Calculated properties

Sr2CuFeO3S(100) surface [#129], thickness t = 7.7 Å; hybrid DFT (HSE06); ionization potential: 4.02 eV
HfSTe [#6], two-dimensional (2D) nanosheet, 1 ML; MVS (remark: doubtful: the cells may differ in a second way, such as a distortion that only some of them made, so their differences needn't come from the stated change); ionization potential: 5.42 eV
SrWO4 [Cmc21], (110) surface, 3.7 Å film; BEEF-vdW; ionization potential: 6.75 eV
Ba3Ni2O6(101) surface [#139], thickness t = 7.6 Å; DFT (r2SCAN); ionization potential: 4.38 eV
Ca3SiO4Br2(110) surface [#2], thickness t = 8.8 Å; DFT (r2SCAN); ionization potential: 6.10 eV
BiIn2SbTe6, two-dimensional (2D) nanosheet; DFT (PBEsol) (remark: doubtful); ionization potential: 4.97 eV
Ge2STe [R3m], (11-20) surface, 4.0 Å film; DFT (PBEsol); ionization potential: 4.90 eV
Pb4S3Se(010) surface [#59], thickness t = 9.0 Å; hybrid DFT (HSE06); ionization potential: 4.79 eV
GaAlNP(11-20) surface [#156], thickness t = 5.2 Å; PBEsol+D3(BJ); ionization potential: 5.44 eV
Ba2PdSe(11-20) surface [#166], thickness t = 6.8 Å; DFT (r2SCAN); ionization potential: 3.10 eV
KZrSe2F(010) surface [#11], thickness t = 5.7 Å; hybrid DFT (HSE06); ionization potential: 5.26 eV
Ga2SeS [#160], two-dimensional (2D) nanosheet, thickness of 2 layers; rev-vdW-DF2 (remark: doubtful); ionization potential: 5.65 eV
Rb2MgCl2Br2(100) surface [#139], thickness t = 12.5 Å; HSEsol; ionization potential: 6.55 eV
WMoS3Se [Cm], sheet, 2 layers; HSE06+D3(BJ) (remark: doubtful); ionization potential: 6.09 eV
HfSn4SSe9, sheet; optB86b-vdW (remark: doubtful); ionization potential: 5.99 eV
A-type gadolinium sesquioxide(11-20) surface, thickness t = 7.4 Å; HISS; ionization potential: 5.45 eV